First-principles data

Compound	Space group	Theory	⟨dNN⟩ (Ti site, 14-fold coordination) [Å]
W3Ta2TiAl2	Pm, No. 6	DFT (r2SCAN)	2.938